Computed values

CrHfF6 [P-1]; r2SCAN+U (remark: the magnetic order is undecided); magnetic moment: 0.0 μ_B/atom
CuZr2NbSe6 [R-3]; r2SCAN+rVV10; mass density: 6.22 g/cc; decomposition energy (negative if stable): 79 meV atom⁻¹; cohesive energy E_c: 5.08 eV/atom; electronic density of states at the Fermi level N(E_F): 0.42 per eV per atom
CsAlVF6 [Imma]; DFT (PBE); formation energy: -3.1 eV/atom
BaPb(CO3)2 [Pmn21]; r2SCAN meta-GGA; calculated E_g (direct): 4.37 eV